At the r²SCAN, of the electrons alone, at long wavelengths level, Ba1 Cs3 F5 in P-6m2 shows an index of refraction (n) of 1.528 and an optical anisotropy Δn of 0.021. According to r²SCAN, of the electrons alone, at long wavelengths, LuOBr in P4/nmm has an index of refraction (n) of 1.962 and an optical anisotropy Δn of 0.192. According to r²SCAN, of the electrons alone, at long wavelengths, O9 Pr1 Ta3 in Cmmm has an index of refraction (n) of 2.181 and an optical anisotropy Δn of 0.031. At the r²SCAN, of the electrons alone, at long wavelengths level, LiBaF3 in Pm-3m shows an index of refraction (n) of 1.582 and an optical anisotropy Δn of 0.000. Experimentally, it has a refractive index of 1.64 (at 193 nm). At the r²SCAN, of the electrons alone, at long wavelengths level, Cu2 Pb2 Te3 in Pnma shows an index of refraction (n) of 4.211 and an optical anisotropy Δn of 0.460. At the r²SCAN, of the electrons alone, at long wavelengths level, O6 P1 Sc1 Si1 in P1 shows an index of refraction (n) of 1.595 and an optical anisotropy Δn of 0.085. According to r²SCAN, of the electrons alone, Au1 F4 Li1 in C2/c has an index of refraction (n) of 1.594 and an optical anisotropy Δn of 0.093. At the r²SCAN, of the electrons alone level, Li2ZrN2 in P-3m1 shows an index of refraction (n) of 2.610 and an optical anisotropy Δn of 0.548. At the r²SCAN, of the electrons alone, at long wavelengths level, Cl8 Mg3 Na2 in R-3m shows an index of refraction (n) of 1.594 and an optical anisotropy Δn of 0.039. At the r²SCAN, of the electrons alone, at long wavelengths level, RbBe2F5 in R32 shows an index of refraction (n) of 1.336 and an optical anisotropy Δn of 0.001. Measurements on RbBe2F5 (phase not stated) find a refractive index of 1.332 (mean index). According to r²SCAN, of the electrons alone, at long wavelengths, Na7(HPO4)2(PO4) in Pmn21 has an index of refraction (n) of 1.461 and an optical anisotropy Δn of 0.036. According to r²SCAN, of the electrons alone, at long wavelengths, Mo1 O6 Rb2 Se1 in Pnma has an index of refraction (n) of 1.744 and an optical anisotropy Δn of 0.103. According to r²SCAN, of the electrons alone, at long wavelengths, OsSiS in Pmn21 has an index of refraction (n) of 3.925 and an optical anisotropy Δn of 0.384. At the r²SCAN, of the electrons alone, at long wavelengths level, N3 Rb1 Ti2 in P-3m1 shows an index of refraction (n) of 3.108 and an optical anisotropy Δn of 1.002. At the r²SCAN, of the electrons alone, at long wavelengths level, marcasite-type RuP2 shows an index of refraction (n) of 4.172 and an optical anisotropy Δn of 0.479. At the r²SCAN, of the electrons alone level, layered LiNbO2 shows an index of refraction (n) of 2.874 and an optical anisotropy Δn of 1.345. At the r²SCAN, of the electrons alone, at long wavelengths level, Cs8 F48 Sb1 Ta7 in R3 shows an index of refraction (n) of 1.430 and an optical anisotropy Δn of 0.003. According to r²SCAN, of the electrons alone, at long wavelengths, K2PbF6 in P-3m1 has an index of refraction (n) of 1.491 and an optical anisotropy Δn of 0.028. At the r²SCAN, of the electrons alone, at long wavelengths level, F6 Lu1 Na3 in P-1 shows an index of refraction (n) of 1.428 and an optical anisotropy Δn of 0.020. According to r²SCAN, of the electrons alone, at long wavelengths, Ba2HfO4 in Pnma has an index of refraction (n) of 1.771 and an optical anisotropy Δn of 0.042. According to r²SCAN, of the electrons alone, at long wavelengths, CaCO3 in Ama2 has an index of refraction (n) of 1.626 and an optical anisotropy Δn of 0.185. When CaCO3 (calcite) is measured, the refractive index is 1.658 (at 589 nm, one index of a birefringent crystal). When CaCO3 (calcite, R-3c) is measured, the size of the birefringence is 0.167. At the r²SCAN, of the electrons alone, at long wavelengths level, B1 F3 Lu2 O3 in R32 shows an index of refraction (n) of 1.648 and an optical anisotropy Δn of 0.030. According to r²SCAN, of the electrons alone, at long wavelengths, Bi1 Cs1 F6 in R-3 has an index of refraction (n) of 1.489 and an optical anisotropy Δn of 0.013. According to r²SCAN, of the electrons alone, at long wavelengths, Mo1 O8 Si1 Sm2 in I-4 has an index of refraction (n) of 2.070 and an optical anisotropy Δn of 0.077.